DFT results

According to LDA, a (100) slab of NaMnSb in #129 (10.8 Å film) (remark: not the ground state; doubtful: it includes the strain energy of another functional's geometry) has a surface formation energy of 0.80 J m⁻². At the MACE-MPA-0 (machine-learned potential) level, the (010) surface of B3N2P in Cm (5.3 Å film) (remark: doubtful) shows a surface formation energy of 1.68 J m⁻². According to PBE, a (100) slab of perovskite YCrO$_{3}$ (5.6 Å film) (remark: not the ground state) has a surface formation energy of 1.36 J m⁻². At the PBEsol level, the (0001) surface of alpha-quartz GeO2 in P3221 (11.4 Å film) shows a surface formation energy of 0.59 J m⁻². At the AM05 level, a (101) slab of Zr$_{2}$Si in #140 (10.3 Å film) (remark: doubtful: it includes the strain energy of another functional's geometry) shows a surface formation energy of 2.27 J m⁻². At the r2SCAN level, a (100) slab of Ta$_{2}$WMo$_{2}$ in #12 (19.4 Å film) (remark: doubtful: it includes the strain energy of another functional's geometry) shows a surface formation energy of 3.10 J m⁻². At the r2SCAN level, the (101) surface of Cu2Al3 in I4/mmm (8.2 Å film) (remark: doubtful: it includes the strain energy of another functional's geometry) shows a surface formation energy of 1.25 J m⁻². At the PBEsol level, a (100) slab of Ti$_{2}$CSi in #44 (8.8 Å film) shows a surface formation energy of 2.24 J m⁻². According to PBEsol, a (10$\bar{1}$0) slab of NiMn in #166 (3.5 Å film) (remark: doubtful) has a surface formation energy of 3.15 J m⁻². When Ag (Fm-3m) is measured, the mean surface energy is 1.14 J/m² (crystal-vapour). According to PBE+D4, the (0001) surface of 4H-Ag in P63/mmc (7.0 Å film) (remark: doubtful: it includes the strain energy of another functional's geometry) has a surface formation energy of 1.29 J m⁻². According to PBE+D3(BJ), a (10$\bar{1}$1) slab of CaCd$_{2}$Sb$_{2}$ in #164 (14.2 Å film) (remark: doubtful: it includes the strain energy of another functional's geometry) has a surface formation energy of 0.78 J m⁻². At the PBEsol level, the (001) surface of FeB-type TiSi in Pnma (9.9 Å film) shows a surface formation energy of 2.69 J m⁻².